DFT results

Crystal & Space group & Theory & V/N [A^3/atom] \\
\hline
Ge2Sn2Si3C & Amm2 & PET-MAD-S 1.6 (machine-learned potential) & 21.4 \\